Calculated properties

Q: What does r2SCAN-L give for hexagonal TiZrSi (P-62m, No. 189)?
A: The E_form is -0.78 eV/atom.

Q: What does LDA give for cubic CdZn3S4 (Pm-3m, No. 221)?
A: The V/N is 16.4 Å3/atom.

Task: estimate the PBEsol result for InGa5BP7 (R3m).
Answer: Hill-averaged shear modulus GH 49.30 GPa, Hill Young's modulus EH 124.2 GPa, c11 150.6 GPa, c12 55.14 GPa, c13 43.98 GPa and c33 191.3 GPa

Q: What does MACE-MPA-0 (machine-learned potential) give for Ga3BN3As (P3m1)?
A: The V/N is 13.3 Å3/atom.

Task: estimate the r2SCAN result for cubic Zn2Ca (Fd-3m, No. 227).
Answer: electronic DOS in a window of about ±0.2 eV centered on the Fermi energy 0.473 states/eV per atom, free-carrier plasma energy averaged over all directions 6.121 eV and product of resistivity and electron mean free path, averaged over directions 10.82 10⁻¹⁶ Ω m²

Task: estimate the PET-OMat-S (machine-learned potential) result for monoclinic Ga2InY3La3Ge3 (C2, No. 5) (+3% biaxial strain parallel to (001)).
Answer: lowest ω_opt(Γ) (< 0 if imaginary) 62.76 cm^-1

Task: estimate the r2SCAN+rVV10 result for cubic Mo3Ta5 (Im-3m, No. 229).
Answer: electronic DOS in a window of about ±0.2 eV centered on the Fermi energy 0.960 states/eV per atom

Q: What does rev-vdW-DF2 give for PbSTe (P63mc) (remark: without LO-TO splitting)?
A: The highest-frequency Γ mode without LO–TO splitting is 189 cm^-1.